r2SCAN+rVV10 predicts that a (01-11)-oriented surface of Bi2Mg2Ac (P-3m1, No. 164) has a surface energy of 0.55 J/m2.

r²SCAN predicts that the (011) surface of HfTiO4 (P2/c) (remark: perhaps lowered by a distortion) has a surface energy of 1.58 J/m2.